Calculated properties

crystal  case  theory  remark  ¹⁷O C_Q [MHz]
amorphous In-Zn oxide (In:Zn = 1:5)  O atom (bonded to 4 Zn; 3.21 Å from the defect) at interstitial H (charge +1; as a hydroxyl; nearest metals Zn at 2.4 Å, Zn at 2.5 Å, Zn at 2.5 Å, Zn at 2.6 Å and Zn at 2.6 Å)  LAK on r2SCAN geometries  such values missed their lab check; a learned potential made the glass; includes a lasting rearrangement of the glass; the sign means little, as η is near 1  2.27